DFT results

formula & space group & system & method & remark & result \\
\hline
RbLuSe2 & R-3m & holes & r2SCAN with spin–orbit coupling & - & Seebeck coefficient at room temperature and a carrier concentration of 1e+18 cm⁻³ 440 μV K⁻¹; Seebeck coefficient at room temperature and a carrier concentration of 1e+19 cm⁻³ 249 μV K⁻¹; Seebeck coefficient at room temperature and a carrier concentration of 1e+20 cm⁻³ 100 μV K⁻¹; Seebeck coefficient at room temperature and a carrier concentration of 1e+21 cm⁻³ 33 μV K⁻¹ \\
ordered Ba0.25Sr0.75TiO3 & I4mm & hole transport & HSE06 with spin–orbit coupling & - & Seebeck coefficient at room temperature and a carrier concentration of 1e+18 cm⁻³ 623 μV K⁻¹; Seebeck coefficient at room temperature and a carrier concentration of 1e+19 cm⁻³ 426 μV K⁻¹; Seebeck coefficient at room temperature and a carrier concentration of 1e+20 cm⁻³ 239 μV K⁻¹; Seebeck coefficient at room temperature and a carrier concentration of 1e+21 cm⁻³ 108 μV K⁻¹ \\
ScV3O9 & C2/c & electron carriers & r2SCAN with spin–orbit coupling & - & Seebeck coefficient at room temperature and a carrier concentration of 1e+18 cm⁻³ -571 μV K⁻¹; Seebeck coefficient at room temperature and a carrier concentration of 1e+19 cm⁻³ -374 μV K⁻¹; Seebeck coefficient at room temperature and a carrier concentration of 1e+20 cm⁻³ -188 μV K⁻¹; Seebeck coefficient at room temperature and a carrier concentration of 1e+21 cm⁻³ -57 μV K⁻¹ \\
BaAu2SnSe3S & P1 & hole transport & HSE06 with spin–orbit coupling & - & Seebeck coefficient at room temperature and a carrier concentration of 1e+18 cm⁻³ 422 μV K⁻¹; Seebeck coefficient at room temperature and a carrier concentration of 1e+19 cm⁻³ 229 μV K⁻¹; Seebeck coefficient at room temperature and a carrier concentration of 1e+20 cm⁻³ 75 μV K⁻¹ \\
NdZnAsO & P4/nmm & electrons & DFT-HSE06 & - & Seebeck coefficient at room temperature and a carrier concentration of 1e+18 cm⁻³ -357 μV K⁻¹; Seebeck coefficient at room temperature and a carrier concentration of 1e+19 cm⁻³ -182 μV K⁻¹; Seebeck coefficient at room temperature and a carrier concentration of 1e+20 cm⁻³ -92 μV K⁻¹; Seebeck coefficient at room temperature and a carrier concentration of 1e+21 cm⁻³ -33 μV K⁻¹ \\
W3MoSe4S4 & P-6m2 & holes & r2SCAN with spin–orbit coupling & The undoped crystal's own electrons and holes change the coefficient by 10 μV/K or more up to 10¹⁹ per cm³ at 900 K, and the second set's often at heavier doping and lower temperature too. Those values hang on the gap, and on giving electrons and holes the same relaxation time. r2SCAN usually makes a gap too narrow. HSE06 gives these bands a gap of 0.96 eV & Seebeck coefficient at room temperature and a carrier concentration of 1e+18 cm⁻³ 425 μV K⁻¹; Seebeck coefficient at room temperature and a carrier concentration of 1e+19 cm⁻³ 230 μV K⁻¹; Seebeck coefficient at room temperature and a carrier concentration of 1e+20 cm⁻³ 86 μV K⁻¹; Seebeck coefficient at room temperature and a carrier concentration of 1e+21 cm⁻³ 30 μV K⁻¹ \\
zinc-blende Ge0.5Si0.5 & - & hole transport & r2SCAN with spin–orbit coupling & The undoped crystal's own electrons and holes change the coefficient by 10 μV/K or more up to 10¹⁹ per cm³ at 900 K, and the second set's often at heavier doping and lower temperature too. Those values hang on the gap, and on giving electrons and holes the same relaxation time. r2SCAN usually makes a gap too narrow. HSE06 gives these bands a gap of 1.04 eV & Seebeck coefficient at room temperature and a carrier concentration of 1e+18 cm⁻³ 427 μV K⁻¹; Seebeck coefficient at room temperature and a carrier concentration of 1e+19 cm⁻³ 240 μV K⁻¹; Seebeck coefficient at room temperature and a carrier concentration of 1e+20 cm⁻³ 104 μV K⁻¹; Seebeck coefficient at room temperature and a carrier concentration of 1e+21 cm⁻³ 31 μV K⁻¹ \\
MoO2Br2 & Cc & electron carriers & r2SCAN with spin–orbit coupling & - & Seebeck coefficient at room temperature and a carrier concentration of 1e+18 cm⁻³ -581 μV K⁻¹; Seebeck coefficient at room temperature and a carrier concentration of 1e+19 cm⁻³ -382 μV K⁻¹; Seebeck coefficient at room temperature and a carrier concentration of 1e+20 cm⁻³ -184 μV K⁻¹; Seebeck coefficient at room temperature and a carrier concentration of 1e+21 cm⁻³ -44 μV K⁻¹ \\
SnS2 & R-3m & electron carriers & r2SCAN with spin–orbit coupling & - & Seebeck coefficient at room temperature and a carrier concentration of 1e+18 cm⁻³ -568 μV K⁻¹; Seebeck coefficient at room temperature and a carrier concentration of 1e+19 cm⁻³ -371 μV K⁻¹; Seebeck coefficient at room temperature and a carrier concentration of 1e+20 cm⁻³ -184 μV K⁻¹; Seebeck coefficient at room temperature and a carrier concentration of 1e+21 cm⁻³ -45 μV K⁻¹ \\
perovskite NaMgH3 & - & hole transport & HSE06 with spin–orbit coupling & - & Seebeck coefficient at room temperature and a carrier concentration of 1e+18 cm⁻³ 523 μV K⁻¹; Seebeck coefficient at room temperature and a carrier concentration of 1e+19 cm⁻³ 327 μV K⁻¹; Seebeck coefficient at room temperature and a carrier concentration of 1e+20 cm⁻³ 147 μV K⁻¹; Seebeck coefficient at room temperature and a carrier concentration of 1e+21 cm⁻³ 80 μV K⁻¹ \\
YOF & P21/c & electrons & HSE06 with spin–orbit coupling & - & Seebeck coefficient at room temperature and a carrier concentration of 1e+18 cm⁻³ -411 μV K⁻¹; Seebeck coefficient at room temperature and a carrier concentration of 1e+19 cm⁻³ -220 μV K⁻¹; Seebeck coefficient at room temperature and a carrier concentration of 1e+20 cm⁻³ -74 μV K⁻¹; Seebeck coefficient at room temperature and a carrier concentration of 1e+21 cm⁻³ -23 μV K⁻¹ \\
Na5Hf2F13 & C2/m & electron carriers & r2SCAN with spin–orbit coupling & - & Seebeck coefficient at room temperature and a carrier concentration of 1e+18 cm⁻³ -434 μV K⁻¹; Seebeck coefficient at room temperature and a carrier concentration of 1e+19 cm⁻³ -240 μV K⁻¹; Seebeck coefficient at room temperature and a carrier concentration of 1e+20 cm⁻³ -90 μV K⁻¹; Seebeck coefficient at room temperature and a carrier concentration of 1e+21 cm⁻³ -88 μV K⁻¹ \\
CoAuS2 & R-3m & hole transport & HSE06 with spin–orbit coupling & - & Seebeck coefficient at room temperature and a carrier concentration of 1e+18 cm⁻³ 422 μV K⁻¹; Seebeck coefficient at room temperature and a carrier concentration of 1e+19 cm⁻³ 231 μV K⁻¹; Seebeck coefficient at room temperature and a carrier concentration of 1e+20 cm⁻³ 90 μV K⁻¹; Seebeck coefficient at room temperature and a carrier concentration of 1e+21 cm⁻³ 36 μV K⁻¹ \\
Ag2PtF6 & R-3 & electron carriers & r2SCAN with spin–orbit coupling & The electrons are so heavy that they may hop rather than move in bands, which the calculation assumes & Seebeck coefficient at room temperature and a carrier concentration of 1e+18 cm⁻³ -770 μV K⁻¹; Seebeck coefficient at room temperature and a carrier concentration of 1e+19 cm⁻³ -571 μV K⁻¹; Seebeck coefficient at room temperature and a carrier concentration of 1e+20 cm⁻³ -374 μV K⁻¹; Seebeck coefficient at room temperature and a carrier concentration of 1e+21 cm⁻³ -180 μV K⁻¹ \\
LaY3O6 & C2 & electron carriers & r2SCAN with spin–orbit coupling & - & Seebeck coefficient at room temperature and a carrier concentration of 1e+18 cm⁻³ -432 μV K⁻¹; Seebeck coefficient at room temperature and a carrier concentration of 1e+19 cm⁻³ -239 μV K⁻¹; Seebeck coefficient at room temperature and a carrier concentration of 1e+20 cm⁻³ -84 μV K⁻¹; Seebeck coefficient at room temperature and a carrier concentration of 1e+21 cm⁻³ -9 μV K⁻¹ \\
YBiTeO6 & P-31c & hole transport & r2SCAN with spin–orbit coupling & - & Seebeck coefficient at room temperature and a carrier concentration of 1e+18 cm⁻³ 424 μV K⁻¹; Seebeck coefficient at room temperature and a carrier concentration of 1e+19 cm⁻³ 231 μV K⁻¹; Seebeck coefficient at room temperature and a carrier concentration of 1e+20 cm⁻³ 77 μV K⁻¹; Seebeck coefficient at room temperature and a carrier concentration of 1e+21 cm⁻³ 40 μV K⁻¹ \\
Ca2InVO6 & P2_1/c & hole transport & HSE06 with spin–orbit coupling & - & Seebeck coefficient at room temperature and a carrier concentration of 1e+18 cm⁻³ 743 μV K⁻¹; Seebeck coefficient at room temperature and a carrier concentration of 1e+19 cm⁻³ 545 μV K⁻¹; Seebeck coefficient at room temperature and a carrier concentration of 1e+20 cm⁻³ 351 μV K⁻¹; Seebeck coefficient at room temperature and a carrier concentration of 1e+21 cm⁻³ 174 μV K⁻¹ \\
Na3B3O4(OH)4 & Cc & holes & r2SCAN with spin–orbit coupling & The holes are so heavy that they may hop rather than move in bands, which the calculation assumes & Seebeck coefficient at room temperature and a carrier concentration of 1e+18 cm⁻³ 785 μV K⁻¹; Seebeck coefficient at room temperature and a carrier concentration of 1e+19 cm⁻³ 587 μV K⁻¹; Seebeck coefficient at room temperature and a carrier concentration of 1e+20 cm⁻³ 388 μV K⁻¹; Seebeck coefficient at room temperature and a carrier concentration of 1e+21 cm⁻³ 190 μV K⁻¹ \\
Ca3MoO6 & C2/m & hole transport & HSE06 with spin–orbit coupling & The holes are so heavy that they may hop rather than move in bands, which the calculation assumes & Seebeck coefficient at room temperature and a carrier concentration of 1e+18 cm⁻³ 807 μV K⁻¹; Seebeck coefficient at room temperature and a carrier concentration of 1e+19 cm⁻³ 609 μV K⁻¹; Seebeck coefficient at room temperature and a carrier concentration of 1e+20 cm⁻³ 410 μV K⁻¹; Seebeck coefficient at room temperature and a carrier concentration of 1e+21 cm⁻³ 212 μV K⁻¹ \\
ordered Ba0.5Sr0.5BiO3 & P2_1 & hole transport & HSE06 with spin–orbit coupling & - & Seebeck coefficient at room temperature and a carrier concentration of 1e+18 cm⁻³ 629 μV K⁻¹; Seebeck coefficient at room temperature and a carrier concentration of 1e+19 cm⁻³ 431 μV K⁻¹; Seebeck coefficient at room temperature and a carrier concentration of 1e+20 cm⁻³ 233 μV K⁻¹; Seebeck coefficient at room temperature and a carrier concentration of 1e+21 cm⁻³ 73 μV K⁻¹ \\
thortveitite-type Sc2Ge2O7 & - & electron carriers & HSE06 with spin–orbit coupling & - & Seebeck coefficient at room temperature and a carrier concentration of 1e+18 cm⁻³ -430 μV K⁻¹; Seebeck coefficient at room temperature and a carrier concentration of 1e+19 cm⁻³ -238 μV K⁻¹; Seebeck coefficient at room temperature and a carrier concentration of 1e+20 cm⁻³ -97 μV K⁻¹; Seebeck coefficient at room temperature and a carrier concentration of 1e+21 cm⁻³ -57 μV K⁻¹ \\
BiAlO3 & Pmc2_1 & hole transport & HSE06 with spin–orbit coupling & - & Seebeck coefficient at room temperature and a carrier concentration of 1e+18 cm⁻³ 456 μV K⁻¹; Seebeck coefficient at room temperature and a carrier concentration of 1e+19 cm⁻³ 261 μV K⁻¹; Seebeck coefficient at room temperature and a carrier concentration of 1e+20 cm⁻³ 97 μV K⁻¹; Seebeck coefficient at room temperature and a carrier concentration of 1e+21 cm⁻³ 64 μV K⁻¹ \\
monticellite (CaMgSiO4) & - & electron carriers & r2SCAN with spin–orbit coupling & - & Seebeck coefficient at room temperature and a carrier concentration of 1e+18 cm⁻³ -396 μV K⁻¹; Seebeck coefficient at room temperature and a carrier concentration of 1e+19 cm⁻³ -206 μV K⁻¹; Seebeck coefficient at room temperature and a carrier concentration of 1e+20 cm⁻³ -65 μV K⁻¹ \\
ZnGa2S4 & P-42m & electron carriers & HSE06 with spin–orbit coupling & - & Seebeck coefficient at room temperature and a carrier concentration of 1e+18 cm⁻³ -308 μV K⁻¹; Seebeck coefficient at room temperature and a carrier concentration of 1e+19 cm⁻³ -132 μV K⁻¹; Seebeck coefficient at room temperature and a carrier concentration of 1e+20 cm⁻³ -44 μV K⁻¹ \\